## Al<sub>2</sub>B<sub>2</sub>As<sub>3</sub>Sb(010) slab in Cm, No. 8, 3.7 Å thin film
SevenNet-l3i5 (machine-learned potential) results
surface energy: 0.47 J/m2